Relaxed structures from a DFT study of an adlayer of RhCp on Rh(100)

They can include metastable forms and reference structures, such as a clean host or a free molecule. Learned potentials proposed many of the starting structures, and made any amorphous part.

A slab (C40H40Rh133), relaxed in rev-vdW-DF2 with the first 75 atoms held:
213
Lattice="13.4753 0 0 0 13.4753 0 0 0 27.5" pbc="T T F"
Rh 0 0 6
Rh 2.695 0 6
Rh 5.39 0 6
Rh 8.085 0 6
Rh 10.78 0 6
Rh 0 2.695 6
Rh 2.695 2.695 6
Rh 5.39 2.695 6
Rh 8.085 2.695 6
Rh 10.78 2.695 6
Rh 0 5.39 6
Rh 2.695 5.39 6
Rh 5.39 5.39 6
Rh 8.085 5.39 6
Rh 10.78 5.39 6
Rh 0 8.085 6
Rh 2.695 8.085 6
Rh 5.39 8.085 6
Rh 8.085 8.085 6
Rh 10.78 8.085 6
Rh 0 10.78 6
Rh 2.695 10.78 6
Rh 5.39 10.78 6
Rh 8.085 10.78 6
Rh 10.78 10.78 6
Rh 1.348 1.348 7.906
Rh 4.043 1.348 7.906
Rh 6.738 1.348 7.906
Rh 9.433 1.348 7.906
Rh 12.128 1.348 7.906
Rh 1.348 4.043 7.906
Rh 4.043 4.043 7.906
Rh 6.738 4.043 7.906
Rh 9.433 4.043 7.906
Rh 12.128 4.043 7.906
Rh 1.348 6.738 7.906
Rh 4.043 6.738 7.906
Rh 6.738 6.738 7.906
Rh 9.433 6.738 7.906
Rh 12.128 6.738 7.906
Rh 1.348 9.433 7.906
Rh 4.043 9.433 7.906
Rh 6.738 9.433 7.906
Rh 9.433 9.433 7.906
Rh 12.128 9.433 7.906
Rh 1.348 12.128 7.906
Rh 4.043 12.128 7.906
Rh 6.738 12.128 7.906
Rh 9.433 12.128 7.906
Rh 12.128 12.128 7.906
Rh 0 0 9.811
Rh 2.695 0 9.811
Rh 5.39 0 9.811
Rh 8.085 0 9.811
Rh 10.78 0 9.811
Rh 0 2.695 9.811
Rh 2.695 2.695 9.811
Rh 5.39 2.695 9.811
Rh 8.085 2.695 9.811
Rh 10.78 2.695 9.811
Rh 0 5.39 9.811
Rh 2.695 5.39 9.811
Rh 5.39 5.39 9.811
Rh 8.085 5.39 9.811
Rh 10.78 5.39 9.811
Rh 0 8.085 9.811
Rh 2.695 8.085 9.811
Rh 5.39 8.085 9.811
Rh 8.085 8.085 9.811
Rh 10.78 8.085 9.811
Rh 0 10.78 9.811
Rh 2.695 10.78 9.811
Rh 5.39 10.78 9.811
Rh 8.085 10.78 9.811
Rh 10.78 10.78 9.811
Rh 6.74 1.345 11.729
Rh 9.43 1.344 11.704
Rh 1.354 1.35 11.702
Rh 4.05 1.353 11.74
Rh 12.124 1.356 11.701
Rh 1.344 4.041 11.721
Rh 9.425 4.046 11.72
Rh 4.037 4.05 11.748
Rh 6.726 4.057 11.727
Rh 12.122 4.051 11.702
Rh 1.349 6.736 11.735
Rh 4.052 6.741 11.727
Rh 6.747 6.739 11.735
Rh 9.445 6.745 11.725
Rh 12.136 6.744 11.728
Rh 1.335 9.431 11.716
Rh 6.723 9.449 11.74
Rh 9.44 9.435 11.718
Rh 12.121 9.423 11.743
Rh 1.335 12.122 11.714
Rh 4.04 12.12 11.745
Rh 9.431 12.122 11.716
Rh 12.124 12.107 11.732
Rh 4.048 9.441 11.751
Rh 6.736 12.12 11.751
Rh 10.806 0.015 13.534
Rh 13.425 0.023 13.53
Rh 10.778 2.692 13.518
Rh 10.758 5.372 13.546
Rh 8.132 8.08 13.54
Rh 2.642 10.732 13.529
Rh 8.145 0.023 13.602
Rh 2.678 2.689 13.571
Rh 5.406 2.719 13.575
Rh 8.102 2.685 13.572
Rh 13.457 2.702 13.555
Rh 13.441 5.338 13.598
Rh 5.451 5.356 13.634
Rh 8.112 5.376 13.585
Rh 5.465 8.146 13.593
Rh 10.799 8.069 13.601
Rh 10.743 10.781 13.588
Rh 13.444 10.763 13.613
Rh 2.652 13.455 13.639
Rh 5.464 0.06 13.722
Rh 2.736 5.358 13.667
Rh 2.702 8.063 13.658
Rh 13.443 8.071 13.651
Rh 8.145 10.765 13.666
Rh 5.33 10.808 13.801
H 1.223 13.312 14.776
C 3.942 12.963 15.043
C 3.838 6.075 15.342
C 3.936 7.57 15.264
Rh 6.848 3.981 15.44
H 4.843 5.496 15.431
Rh 1.225 6.642 15.42
H 5.006 7.997 15.353
Rh 1.239 1.47 15.466
Rh 12.068 6.565 15.488
Rh 6.951 9.446 15.541
C 4.271 11.603 15.537
H 12.727 11.686 15.451
Rh 6.888 12.091 15.463
Rh 9.521 12.339 15.529
H 3.488 10.832 15.637
Rh 1.408 9.252 15.667
C 4.737 0.435 15.779
H 4.541 1.503 15.782
H 8.662 7.178 15.949
C 13.429 11.005 15.967
H 12.022 0.236 16.154
H 9.594 5.378 16.246
H 1.806 12.261 16.191
H 9.701 1.575 16.297
H 11.807 3.871 16.316
C 3.152 8.174 16.389
H 0.867 4.04 16.473
C 2.953 5.809 16.485
C 8.069 7.881 16.527
H 12.111 9.266 16.532
C 1.228 11.408 16.518
H 7.361 1.472 16.601
C 10.523 5.664 16.73
H 6.117 6.811 16.706
C 13.03 9.822 16.706
C 5.174 11.807 16.685
C 11.125 13.361 16.663
C 9.89 0.611 16.759
C 11.706 4.851 16.776
H 9.47 9.616 16.844
C 5.493 13.194 16.792
H 3.281 2.942 16.863
C 1.044 3.057 16.897
H 2.838 4.832 16.943
C 6.71 7.689 16.939
C 7.198 2.479 16.965
H 9.26 3.388 16.994
H 3.648 8.973 16.951
C 8.501 9.156 17.023
C 2.336 2.46 17.083
C 8.19 3.501 17.124
C 2.563 7.027 17.102
C 0.058 2.082 17.266
H 12.457 2.214 17.27
C 5.934 3.051 17.309
H 4.995 2.519 17.366
C 10.8 6.88 17.432
C 10.973 12.145 17.4
C 2.145 1.125 17.548
C 7.526 4.696 17.534
C 12.709 5.59 17.489
H 5.26 11.095 17.502
C 8.981 13.29 17.532
C 6.135 4.417 17.644
H 10.113 7.69 17.628
C 1.561 10.555 17.587
H 11.732 11.393 17.57
H 5.916 0.187 17.682
C 0.742 0.896 17.657
C 6.307 8.812 17.706
C 0.536 9.571 17.713
C 7.396 9.733 17.733
H 2.93 0.402 17.759
H 0.209 5.238 17.8
H 8.003 5.64 17.769
H 7.993 0.102 17.869
C 12.13 6.829 17.889
C 9.667 12.102 17.924
H 5.358 5.115 17.95
H 0.271 13.445 17.979
H 2.118 7.099 18.098
H 5.341 8.942 18.188
H 2.466 10.618 18.189
H 7.385 10.697 18.231
H 12.609 7.586 18.496
H 0.531 8.783 18.456
H 9.279 11.316 18.564

A slab (C45H45Rh134), relaxed in rev-vdW-DF2 with the first 75 atoms held:
224
Lattice="13.4753 0 0 0 13.4753 0 0 0 27.5" pbc="T T F"
Rh 0 0 6
Rh 2.695 0 6
Rh 5.39 0 6
Rh 8.085 0 6
Rh 10.78 0 6
Rh 0 2.695 6
Rh 2.695 2.695 6
Rh 5.39 2.695 6
Rh 8.085 2.695 6
Rh 10.78 2.695 6
Rh 0 5.39 6
Rh 2.695 5.39 6
Rh 5.39 5.39 6
Rh 8.085 5.39 6
Rh 10.78 5.39 6
Rh 0 8.085 6
Rh 2.695 8.085 6
Rh 5.39 8.085 6
Rh 8.085 8.085 6
Rh 10.78 8.085 6
Rh 0 10.78 6
Rh 2.695 10.78 6
Rh 5.39 10.78 6
Rh 8.085 10.78 6
Rh 10.78 10.78 6
Rh 1.348 1.348 7.906
Rh 4.043 1.348 7.906
Rh 6.738 1.348 7.906
Rh 9.433 1.348 7.906
Rh 12.128 1.348 7.906
Rh 1.348 4.043 7.906
Rh 4.043 4.043 7.906
Rh 6.738 4.043 7.906
Rh 9.433 4.043 7.906
Rh 12.128 4.043 7.906
Rh 1.348 6.738 7.906
Rh 4.043 6.738 7.906
Rh 6.738 6.738 7.906
Rh 9.433 6.738 7.906
Rh 12.128 6.738 7.906
Rh 1.348 9.433 7.906
Rh 4.043 9.433 7.906
Rh 6.738 9.433 7.906
Rh 9.433 9.433 7.906
Rh 12.128 9.433 7.906
Rh 1.348 12.128 7.906
Rh 4.043 12.128 7.906
Rh 6.738 12.128 7.906
Rh 9.433 12.128 7.906
Rh 12.128 12.128 7.906
Rh 0 0 9.811
Rh 2.695 0 9.811
Rh 5.39 0 9.811
Rh 8.085 0 9.811
Rh 10.78 0 9.811
Rh 0 2.695 9.811
Rh 2.695 2.695 9.811
Rh 5.39 2.695 9.811
Rh 8.085 2.695 9.811
Rh 10.78 2.695 9.811
Rh 0 5.39 9.811
Rh 2.695 5.39 9.811
Rh 5.39 5.39 9.811
Rh 8.085 5.39 9.811
Rh 10.78 5.39 9.811
Rh 0 8.085 9.811
Rh 2.695 8.085 9.811
Rh 5.39 8.085 9.811
Rh 8.085 8.085 9.811
Rh 10.78 8.085 9.811
Rh 0 10.78 9.811
Rh 2.695 10.78 9.811
Rh 5.39 10.78 9.811
Rh 8.085 10.78 9.811
Rh 10.78 10.78 9.811
Rh 1.339 1.35 11.735
Rh 4.029 1.337 11.717
Rh 6.732 1.347 11.722
Rh 9.425 1.336 11.702
Rh 12.134 1.347 11.711
Rh 1.343 4.047 11.742
Rh 4.032 4.035 11.72
Rh 6.721 4.046 11.727
Rh 12.121 4.04 11.727
Rh 9.432 4.057 11.71
Rh 1.32 6.725 11.746
Rh 4.038 6.74 11.719
Rh 6.75 6.744 11.718
Rh 9.441 6.747 11.717
Rh 6.754 9.446 11.746
Rh 12.134 9.418 11.739
Rh 4.046 9.452 11.721
Rh 1.358 12.136 11.731
Rh 4.043 12.146 11.725
Rh 6.756 12.137 11.748
Rh 9.436 12.128 11.726
Rh 12.129 12.121 11.716
Rh 12.112 6.725 11.752
Rh 1.352 9.423 11.759
Rh 9.455 9.437 11.766
Rh 5.382 2.713 13.541
Rh 8.102 2.69 13.542
Rh 8.071 5.385 13.537
Rh 5.425 10.767 13.541
Rh 0 0.011 13.595
Rh 5.359 0.027 13.608
Rh 0.014 2.669 13.582
Rh 2.663 2.691 13.562
Rh 10.736 2.68 13.554
Rh 0.009 5.333 13.636
Rh 2.684 5.386 13.593
Rh 5.4 5.377 13.576
Rh 0.024 8.103 13.623
Rh 2.708 8.11 13.584
Rh 5.409 8.084 13.575
Rh 8.066 8.113 13.577
Rh 0.014 10.797 13.563
Rh 2.702 10.793 13.573
Rh 8.12 10.804 13.61
Rh 10.805 10.773 13.629
Rh 10.806 13.469 13.552
Rh 2.669 0.005 13.68
Rh 8.049 0.038 13.695
Rh 10.737 5.351 13.68
Rh 10.72 8.068 13.651
Rh 4.037 6.764 15.302
Rh 12.085 3.92 15.392
Rh 3.991 1.357 15.507
Rh 12.042 6.606 15.522
Rh 9.35 6.656 15.503
Rh 4.178 12.161 15.474
Rh 12.24 12.163 15.469
Rh 9.591 12.339 15.505
H 6.482 0.668 15.649
C 7.569 0.829 15.643
C 8.051 2.232 15.574
H 1.088 9.192 15.625
C 0.315 8.407 15.698
Rh 11.014 1.321 15.761
H 7.296 3.015 15.77
H 4.999 9.275 15.77
H 1.144 11.149 15.8
H 2.599 3.953 15.907
H 5.282 4.051 15.945
H 6.422 6.21 15.871
H 11.842 9.527 15.96
H 1.541 6.553 16.072
H 0.366 1.938 16.23
H 1.225 0.209 16.289
C 0.647 7.12 16.325
C 12.453 8.68 16.256
H 9.416 9.842 16.328
C 4.841 10.197 16.334
H 6.846 11.21 16.254
C 9.254 2.302 16.445
C 3.244 3.242 16.424
C 4.681 3.287 16.439
C 7.332 6.416 16.438
H 7.378 8.662 16.454
C 5.823 11.197 16.623
C 0.583 11.586 16.639
C 8.357 0.119 16.658
C 13.077 2.433 16.82
C 7.832 7.72 16.75
H 9.603 3.251 16.853
H 8.05 4.38 17.008
C 8.194 5.452 17.036
H 2.692 10.014 16.978
C 3.624 10.566 16.986
C 0.844 12.958 17.001
H 0.545 4.414 17.135
C 9.473 10.642 17.067
H 11.684 11.036 17.09
C 9.351 1.058 17.16
H 2.928 7.993 17.214
C 2.83 2.183 17.284
C 5.142 2.241 17.291
C 13.144 3.787 17.277
C 10.673 11.418 17.339
C 13.251 6.862 17.409
C 3.674 7.212 17.399
C 12.202 7.822 17.364
H 7.884 12.907 17.362
H 1.813 1.923 17.54
H 6.179 2.019 17.53
C 9.002 7.555 17.543
C 5.206 12.179 17.454
C 12.076 1.728 17.605
H 2.339 5.404 17.706
C 9.242 6.149 17.701
C 3.842 11.786 17.679
C 3.999 1.56 17.801
H 12.192 0.675 17.862
C 3.284 5.902 17.9
C 0.378 10.873 17.896
H 5.712 13.044 17.869
H 5.483 8.45 17.957
H 9.566 8.371 17.977
H 0.202 9.807 18.012
C 4.938 7.515 18.05
H 11.402 7.913 18.089
H 9.771 0.926 18.153
H 13.374 6.096 18.164
C 8.633 10.776 18.205
H 10.058 5.689 18.251
H 7.666 10.296 18.347
H 3.088 12.3 18.268
C 12.202 3.898 18.383
C 0.732 13.082 18.383
H 4.002 0.749 18.52
C 11.578 2.693 18.575
C 10.504 12.012 18.635
C 4.285 5.431 18.733
C 5.306 6.432 18.829
C 0.452 11.784 18.929
H 0.852 0.516 18.972
H 12.02 4.796 18.972
C 9.265 11.618 19.145
H 11.246 12.625 19.143
H 4.293 4.465 19.237
H 10.822 2.492 19.333
H 6.222 6.349 19.413
H 0.32 11.558 19.988
H 8.848 11.914 20.108

A slab (C45H45Rh134), relaxed in rev-vdW-DF2 with the first 75 atoms held:
224
Lattice="13.4753 0 0 0 13.4753 0 0 0 27.5" pbc="T T F"
Rh 0 0 6
Rh 2.695 0 6
Rh 5.39 0 6
Rh 8.085 0 6
Rh 10.78 0 6
Rh 0 2.695 6
Rh 2.695 2.695 6
Rh 5.39 2.695 6
Rh 8.085 2.695 6
Rh 10.78 2.695 6
Rh 0 5.39 6
Rh 2.695 5.39 6
Rh 5.39 5.39 6
Rh 8.085 5.39 6
Rh 10.78 5.39 6
Rh 0 8.085 6
Rh 2.695 8.085 6
Rh 5.39 8.085 6
Rh 8.085 8.085 6
Rh 10.78 8.085 6
Rh 0 10.78 6
Rh 2.695 10.78 6
Rh 5.39 10.78 6
Rh 8.085 10.78 6
Rh 10.78 10.78 6
Rh 1.348 1.348 7.906
Rh 4.043 1.348 7.906
Rh 6.738 1.348 7.906
Rh 9.433 1.348 7.906
Rh 12.128 1.348 7.906
Rh 1.348 4.043 7.906
Rh 4.043 4.043 7.906
Rh 6.738 4.043 7.906
Rh 9.433 4.043 7.906
Rh 12.128 4.043 7.906
Rh 1.348 6.738 7.906
Rh 4.043 6.738 7.906
Rh 6.738 6.738 7.906
Rh 9.433 6.738 7.906
Rh 12.128 6.738 7.906
Rh 1.348 9.433 7.906
Rh 4.043 9.433 7.906
Rh 6.738 9.433 7.906
Rh 9.433 9.433 7.906
Rh 12.128 9.433 7.906
Rh 1.348 12.128 7.906
Rh 4.043 12.128 7.906
Rh 6.738 12.128 7.906
Rh 9.433 12.128 7.906
Rh 12.128 12.128 7.906
Rh 0 0 9.811
Rh 2.695 0 9.811
Rh 5.39 0 9.811
Rh 8.085 0 9.811
Rh 10.78 0 9.811
Rh 0 2.695 9.811
Rh 2.695 2.695 9.811
Rh 5.39 2.695 9.811
Rh 8.085 2.695 9.811
Rh 10.78 2.695 9.811
Rh 0 5.39 9.811
Rh 2.695 5.39 9.811
Rh 5.39 5.39 9.811
Rh 8.085 5.39 9.811
Rh 10.78 5.39 9.811
Rh 0 8.085 9.811
Rh 2.695 8.085 9.811
Rh 5.39 8.085 9.811
Rh 8.085 8.085 9.811
Rh 10.78 8.085 9.811
Rh 0 10.78 9.811
Rh 2.695 10.78 9.811
Rh 5.39 10.78 9.811
Rh 8.085 10.78 9.811
Rh 10.78 10.78 9.811
Rh 4.036 1.34 11.71
Rh 6.726 1.341 11.736
Rh 9.438 1.328 11.708
Rh 12.13 1.344 11.722
Rh 1.328 1.362 11.719
Rh 1.345 4.043 11.737
Rh 4.04 4.038 11.715
Rh 12.125 4.04 11.722
Rh 6.727 4.057 11.721
Rh 9.437 4.062 11.699
Rh 1.337 6.714 11.739
Rh 4.051 6.746 11.729
Rh 9.447 6.742 11.709
Rh 12.121 6.729 11.739
Rh 6.743 6.753 11.732
Rh 1.341 9.414 11.748
Rh 4.047 9.44 11.736
Rh 9.452 9.432 11.75
Rh 12.14 9.416 11.73
Rh 1.343 12.134 11.708
Rh 4.065 12.126 11.732
Rh 6.758 12.129 11.741
Rh 9.434 12.122 11.725
Rh 12.122 12.134 11.726
Rh 6.74 9.455 11.772
Rh 5.381 2.729 13.547
Rh 8.128 2.706 13.511
Rh 8.081 5.395 13.544
Rh 2.662 10.779 13.525
Rh 2.643 0.015 13.62
Rh 5.378 0.048 13.59
Rh 13.472 0.022 13.616
Rh 0.013 2.665 13.604
Rh 2.678 2.688 13.551
Rh 10.752 2.719 13.551
Rh 0.019 5.338 13.613
Rh 2.679 5.357 13.6
Rh 5.417 5.374 13.595
Rh 0.051 8.078 13.614
Rh 2.725 8.078 13.593
Rh 5.402 8.054 13.626
Rh 8.093 8.096 13.568
Rh 10.736 8.082 13.639
Rh 0.005 10.813 13.564
Rh 8.159 10.789 13.608
Rh 10.83 10.755 13.588
Rh 10.787 13.441 13.616
Rh 8.078 0.038 13.667
Rh 10.739 5.382 13.68
Rh 5.452 10.799 13.721
Rh 12.109 3.989 15.384
Rh 4.03 6.566 15.361
Rh 3.912 12.15 15.351
Rh 4.009 1.324 15.457
C 8.319 2.355 15.547
Rh 9.377 6.719 15.506
Rh 12.072 6.654 15.503
Rh 9.529 12.154 15.503
H 6.669 0.887 15.61
C 7.76 0.987 15.582
Rh 11.429 1.375 15.637
C 0.653 8.125 15.646
H 5.611 8.589 15.621
H 1.591 8.707 15.55
C 5.333 9.668 15.553
H 1.37 10.715 15.633
Rh 12.183 12.19 15.58
H 7.393 10.552 15.714
C 6.308 10.723 15.71
H 7.628 3.183 15.793
H 12.531 9.68 15.871
H 5.038 3.97 16.145
H 1.456 6.068 16.09
H 6.55 6.112 16.073
H 1.011 13.297 16.133
C 12.914 8.72 16.198
H 10.401 9.694 16.206
H 0.598 1.925 16.266
C 9.579 2.327 16.341
H 2.379 3.551 16.301
C 0.683 6.806 16.297
C 4.134 10.12 16.277
H 3.254 9.506 16.389
C 8.549 0.204 16.534
C 4.565 3.108 16.607
C 7.473 6.38 16.586
H 7.377 8.627 16.642
C 1.193 11.136 16.625
C 5.693 11.742 16.588
C 3.146 2.898 16.709
H 9.954 3.239 16.811
C 10.363 10.59 16.828
C 0.761 12.5 16.841
C 13.264 2.348 16.855
C 7.911 7.713 16.874
C 9.666 1.042 16.974
H 6.232 12.596 16.988
H 0.568 4.402 17.127
H 8.369 4.395 17.118
C 8.436 5.475 17.13
C 4.479 11.211 17.136
C 13.191 3.737 17.242
C 5.217 2.021 17.267
C 12.431 7.949 17.285
H 8.006 13.16 17.329
C 2.936 1.667 17.398
H 6.289 1.908 17.399
H 2.932 5.23 17.381
C 13.238 6.78 17.381
H 2.556 7.875 17.397
C 3.725 5.965 17.502
H 8.208 10.609 17.453
C 9.203 11.045 17.521
C 11.528 11.209 17.471
C 3.493 7.38 17.629
C 9.144 7.628 17.574
H 12.482 10.692 17.591
C 4.215 1.124 17.731
H 1.988 1.214 17.656
C 12.349 1.611 17.674
C 9.48 6.243 17.719
H 12.383 0.54 17.831
H 10.106 0.851 17.946
C 1.302 10.494 17.856
H 11.644 8.239 17.972
H 9.693 8.479 17.959
H 1.536 9.448 18.039
H 3.909 11.551 18.002
C 4.933 5.684 18.241
H 10.356 5.839 18.217
H 13.186 6.04 18.169
H 4.382 0.21 18.295
C 0.736 12.67 18.278
C 12.275 3.794 18.374
H 5.387 4.704 18.365
C 4.543 7.927 18.392
C 11.777 2.541 18.622
C 11.008 11.935 18.622
H 4.66 8.975 18.657
C 9.644 11.819 18.665
H 0.542 0.113 18.824
C 5.414 6.876 18.775
H 12.022 4.684 18.948
C 1.048 11.458 18.876
H 11.634 12.458 19.343
H 11.056 2.288 19.399
H 6.325 6.991 19.36
H 8.984 12.253 19.416
H 1.085 11.268 19.949

A slab (C45H45Rh134), relaxed in rev-vdW-DF2 with the first 75 atoms held:
224
Lattice="13.4753 0 0 0 13.4753 0 0 0 27.5" pbc="T T F"
Rh 0 0 6
Rh 2.695 0 6
Rh 5.39 0 6
Rh 8.085 0 6
Rh 10.78 0 6
Rh 0 2.695 6
Rh 2.695 2.695 6
Rh 5.39 2.695 6
Rh 8.085 2.695 6
Rh 10.78 2.695 6
Rh 0 5.39 6
Rh 2.695 5.39 6
Rh 5.39 5.39 6
Rh 8.085 5.39 6
Rh 10.78 5.39 6
Rh 0 8.085 6
Rh 2.695 8.085 6
Rh 5.39 8.085 6
Rh 8.085 8.085 6
Rh 10.78 8.085 6
Rh 0 10.78 6
Rh 2.695 10.78 6
Rh 5.39 10.78 6
Rh 8.085 10.78 6
Rh 10.78 10.78 6
Rh 1.348 1.348 7.906
Rh 4.043 1.348 7.906
Rh 6.738 1.348 7.906
Rh 9.433 1.348 7.906
Rh 12.128 1.348 7.906
Rh 1.348 4.043 7.906
Rh 4.043 4.043 7.906
Rh 6.738 4.043 7.906
Rh 9.433 4.043 7.906
Rh 12.128 4.043 7.906
Rh 1.348 6.738 7.906
Rh 4.043 6.738 7.906
Rh 6.738 6.738 7.906
Rh 9.433 6.738 7.906
Rh 12.128 6.738 7.906
Rh 1.348 9.433 7.906
Rh 4.043 9.433 7.906
Rh 6.738 9.433 7.906
Rh 9.433 9.433 7.906
Rh 12.128 9.433 7.906
Rh 1.348 12.128 7.906
Rh 4.043 12.128 7.906
Rh 6.738 12.128 7.906
Rh 9.433 12.128 7.906
Rh 12.128 12.128 7.906
Rh 0 0 9.811
Rh 2.695 0 9.811
Rh 5.39 0 9.811
Rh 8.085 0 9.811
Rh 10.78 0 9.811
Rh 0 2.695 9.811
Rh 2.695 2.695 9.811
Rh 5.39 2.695 9.811
Rh 8.085 2.695 9.811
Rh 10.78 2.695 9.811
Rh 0 5.39 9.811
Rh 2.695 5.39 9.811
Rh 5.39 5.39 9.811
Rh 8.085 5.39 9.811
Rh 10.78 5.39 9.811
Rh 0 8.085 9.811
Rh 2.695 8.085 9.811
Rh 5.39 8.085 9.811
Rh 8.085 8.085 9.811
Rh 10.78 8.085 9.811
Rh 0 10.78 9.811
Rh 2.695 10.78 9.811
Rh 5.39 10.78 9.811
Rh 8.085 10.78 9.811
Rh 10.78 10.78 9.811
Rh 4.037 1.341 11.708
Rh 6.727 1.339 11.741
Rh 9.428 1.337 11.707
Rh 1.334 1.366 11.702
Rh 12.131 1.352 11.708
Rh 1.337 4.05 11.734
Rh 4.035 4.038 11.712
Rh 12.118 4.042 11.727
Rh 6.725 4.051 11.729
Rh 9.431 4.054 11.714
Rh 1.329 6.715 11.74
Rh 4.045 6.746 11.726
Rh 9.442 6.74 11.713
Rh 12.113 6.723 11.748
Rh 6.741 6.751 11.732
Rh 1.341 9.41 11.745
Rh 4.051 9.448 11.742
Rh 12.134 9.414 11.735
Rh 1.35 12.129 11.699
Rh 4.072 12.123 11.741
Rh 9.441 12.125 11.722
Rh 12.13 12.119 11.706
Rh 9.453 9.433 11.758
Rh 6.735 9.461 11.779
Rh 6.755 12.126 11.753
Rh 2.668 2.692 13.541
Rh 8.074 5.388 13.544
Rh 2.665 10.775 13.531
Rh 10.825 13.464 13.547
Rh 0.014 0.012 13.565
Rh 2.638 0.025 13.604
Rh 5.374 0.056 13.598
Rh 0.018 2.666 13.58
Rh 5.371 2.733 13.55
Rh 8.101 2.691 13.554
Rh 10.74 2.695 13.553
Rh 0.004 5.33 13.628
Rh 2.667 5.357 13.598
Rh 5.403 5.377 13.592
Rh 0.039 8.077 13.612
Rh 2.716 8.084 13.59
Rh 5.398 8.061 13.605
Rh 8.084 8.102 13.568
Rh 10.729 8.077 13.648
Rh 0.011 10.806 13.556
Rh 8.164 10.804 13.601
Rh 10.828 10.769 13.622
Rh 8.063 0.035 13.689
Rh 10.738 5.357 13.694
Rh 5.483 10.787 13.811
Rh 4.009 6.595 15.344
Rh 3.881 12.18 15.346
Rh 12.109 3.918 15.412
Rh 3.951 1.349 15.461
Rh 12.049 6.621 15.525
Rh 9.362 6.706 15.502
Rh 9.617 12.318 15.472
Rh 12.253 12.258 15.504
H 6.488 0.636 15.624
C 7.575 0.801 15.632
C 8.045 2.209 15.587
H 1.4 8.861 15.577
Rh 11.019 1.34 15.733
C 0.51 8.214 15.67
H 5.577 8.659 15.698
C 5.29 9.727 15.668
H 1.293 10.789 15.668
H 7.275 2.979 15.787
H 6.452 6.355 15.904
H 12.236 9.623 15.882
H 7.314 10.702 15.904
C 6.225 10.802 15.892
H 1.463 6.222 16.118
H 1.057 13.37 16.127
H 0.437 1.949 16.228
H 2.402 3.668 16.225
H 5.079 3.954 16.168
C 12.718 8.711 16.219
C 0.643 6.905 16.33
H 3.153 9.519 16.346
H 9.778 9.829 16.333
C 4.029 10.148 16.305
C 9.248 2.272 16.461
C 7.373 6.503 16.469
C 8.37 0.08 16.633
C 4.549 3.119 16.62
C 0.998 11.207 16.632
C 3.119 2.981 16.667
H 7.496 8.737 16.668
C 5.535 11.795 16.738
C 13.134 2.428 16.816
C 0.687 12.607 16.82
H 9.581 3.213 16.9
H 8.038 4.408 16.868
C 7.922 7.761 16.868
C 8.216 5.469 16.979
C 9.803 10.67 17.032
C 9.365 1.008 17.143
H 0.575 4.414 17.206
H 12.037 10.989 17.168
C 4.285 11.246 17.181
H 6.025 12.647 17.196
C 5.12 2.003 17.309
C 13.184 3.767 17.313
C 12.32 7.923 17.327
H 7.912 12.857 17.333
C 2.821 1.77 17.359
H 2.937 5.322 17.371
C 13.21 6.818 17.419
C 11.026 11.375 17.401
H 6.179 1.829 17.477
C 3.715 6.08 17.474
H 2.482 7.964 17.508
H 1.841 1.377 17.591
C 12.111 1.705 17.559
C 9.1 7.503 17.615
C 4.056 1.164 17.744
C 9.299 6.083 17.671
C 3.423 7.472 17.729
H 12.189 0.64 17.77
C 0.986 10.569 17.875
H 11.529 8.161 18.027
H 3.641 11.583 17.996
H 9.808 0.852 18.123
H 9.692 8.273 18.095
H 1.14 9.511 18.074
C 8.893 10.841 18.118
H 5.45 4.833 18.22
H 10.112 5.562 18.168
C 4.956 5.8 18.17
H 13.216 6.077 18.206
H 7.883 10.435 18.178
C 0.574 12.791 18.248
H 4.151 0.249 18.322
C 12.227 3.844 18.408
C 4.463 8.005 18.497
C 11.601 2.634 18.553
C 10.796 11.97 18.677
H 0.411 0.253 18.773
C 5.397 6.967 18.776
H 4.54 9.036 18.839
C 0.745 11.559 18.869
H 12.036 4.72 19.026
C 9.501 11.64 19.102
H 11.525 12.554 19.234
H 10.831 2.41 19.29
H 6.317 7.08 19.349
H 0.691 11.375 19.942
H 9.036 11.961 20.034
